rhombohedral ordered AlP0.75As0.25 [R3m] by PBE → isotropic aggregate VS 4.122 km s⁻¹, Debye temperature from elastic wave velocities 490.5 K
TiSi2GeO8 [P-1] by PBEsol → isotropic aggregate VS 5.706 km s⁻¹, Debye temperature from elastic wave velocities 911.6 K